Q: What does PBEsol give for orthorhombic lithium iridium oxide (Li3IrO4) (#65) (remark: not the ground state)?
A: The volume is 8.9 Å³ per atom.